Calculated properties

We ran r2SCAN+rVV10//rev-vdW-DF2 on bromine loss from adsorbed SiBr2I (SiBr2I* → SiBrI* + Br*) on the Si/Ti-terminated C54-TiSi2(131) slab with bulk axes a < b < c (remark: not checked against measurements; a bond is so stretched that an adsorbate may be little more than its pieces) and found that its energy change of the surface reaction, each species adsorbed on its own is -1.41 eV.